{"compound": "bare W(110) slab", "system": "reaction Ru(EtCp)2 → C14H17Ru* + H* (by C-H scission; Ru(EtCp)2 = bis(ethylcyclopentadienyl)ruthenium) at a full inhibitor layer of (dimethylamino)trimethylsilane (bound by SiMe3(NMe2) → SiC5H14N* + ½ H2; 2.0 per nm²), less one molecule per cell,, 1.48 nm² supercell, gas pressure 10 Pa", "method": "transition-state theory on optB88-vdW//r2SCAN+rVV10", "remark": "not checked against measurements; other bonds change too; with estimated vibrations", "log10 of the back-reaction rate constant in s⁻¹ at 250 °C": 3.9, "log10 of the reaction probability per surface collision at 250 °C": 0.0}
{"compound": "methyl-terminated amorphous SiO₂ with residual OH (2.8 Si-CH₃ and 1.4 OH per nm²), a model of SiOCH", "system": "reaction O-H* + Ru(PhEt)(Et-chd) → O-Ru(PhEt)(Et-chd·H)* (Ru(PhEt)(Et-chd) = (1-ethyl-1,4-cyclohexadiene)(ethylbenzene)ruthenium) at a full inhibitor layer of (dimethylamino)trimethylsilane (bound by SiMe3(NMe2) + H* → SiC3H9* + C2H7N; 0.7 per nm²), 1.45 nm² supercell, gas pressure 10 Pa", "method": "transition-state theory on ωB97M-V//r2SCAN+rVV10", "remark": "not checked against measurements; a spectator ligand has slipped on or left its metal; one patch of a glass that a learned potential made; the slab may have a lower form; with estimated vibrations", "log10 of the back-reaction rate constant in s⁻¹ at 250 °C": -2.7}
{"compound": "bare Ru(0001)", "system": "reaction SiH3(NiPr2) → SiH2(NiPr2)* + H* (SiH3(NiPr2) = (diisopropylamino)silane) at a full inhibitor layer of butanethiol (bound by BuSH → C4H9S* + ½ H2; 5.7 per nm²), less one molecule per cell,, 1.57 nm² cell, gas at 10 Pa", "method": "transition-state theory on r2SCAN+rVV10", "remark": "not checked against measurements; from a constrained structure, not a true saddle; other bonds change too; the top may be a constrained point on the way into the layer; with estimated vibrations", "log10 of the back-reaction rate constant in s⁻¹ at 250 °C": -7.4}
{"compound": "bare (100) face of TiN", "system": "reaction Ru(EtCp)2 → C14H17Ru* + H* (by C-H scission, on the surface's metal atoms; Ru(EtCp)2 = bis(ethylcyclopentadienyl)ruthenium) at a full inhibitor layer of bis(dimethylamino)dimethylsilane (bound by SiMe2(NMe2)2 → SiC4H12N* + C2H6N*; 1.1 per nm²), 1.78 nm² supercell, gas pressure 10 Pa", "method": "transition-state theory on rev-vdW-DF2//r2SCAN+rVV10", "remark": "not checked against measurements; from a constrained structure, not a true saddle; other bonds change too; with estimated vibrations", "log10 of the back-reaction rate constant in s⁻¹ at 250 °C": 10.6}
{"compound": "amorphous Al2O3 with 7.2 OH per nm²", "system": "reaction O-H* + SiH3Cl → O-SiH3* + HCl, 1.11 nm² cell, gas at 10 Pa", "method": "transition-state theory on r2SCAN+rVV10", "remark": "this method missed its lab check on sticking probabilities; a higher saddle may lie on the way; one patch of a glass that a learned potential made; other bonds change too; the saddle may be that of another motion; the slab has a lower form", "log10 of the back-reaction rate constant in s⁻¹ at 250 °C": 7.2, "log10 of the reaction probability per surface collision at 250 °C": -1.8}
{"compound": "amorphous HfO2 with 6.7 OH per nm²", "system": "reaction [C2H5S]* + Hf(NMe2)4 → NMe2* + [C2H5S]Hf(NMe2)3 (Hf(NMe2)4 = tetrakis(dimethylamido)hafnium) at a full inhibitor layer of ethanethiol (bound by EtSH + OH* → C2H5S* + H2O; 3.3 per nm²), 1.19 nm² cell, gas at 10 Pa", "method": "transition-state theory on HSE06-D3(BJ)//r2SCAN+rVV10", "remark": "not checked against measurements; from a constrained structure, not a true saddle; in the adsorbed product the ligand only bridges to the surface; one patch of a glass that a learned potential made; the products lie above the transition state; with estimated vibrations", "log10 of the back-reaction rate constant in s⁻¹ at 250 °C": 7.5}